clean α-Al₂O₃(0001) surface, surface Al atom (bonded to H and 3 O; 0.6 Å above the adsorbate-free surface's top heavy atom) beside reacted SiH3(NEt2) (split into C4H12NSi (on Al and O) and H (on Al)), coverage 0.73 per nm² / HSE06 ΔSCF on r2SCAN+rVV10 geometries (remark: its lab check passed, but had no case like this; other products may be lower) / core-level Al 2p3/2 binding-energy shift (relative to the substrate's own line): -0.46 eV
AlN(0001), with three F for every four top Al atoms, surface Al atom (bonded to 3 N, and to Cl of the adsorbate; 1.7 Å below the adsorbate-free surface's top heavy atom) beside reacted HCl (split into Cl (on Al) and H (on F)), coverage 1.00 per nm² / r2SCAN ΔSCF on r2SCAN+rVV10 geometries (remark: its lab check passed, but had no case like this; the slab has an unscreened polarization field; the slab's own field lowers the top's lines by roughly 0.55 eV against the substrate's; other products may be lower) / core-level Al 2p3/2 binding-energy shift (relative to the substrate's own line): 0.19 eV / initial-state part of the Al 2p3/2 shift (relative to the substrate's own line): 0.03 eV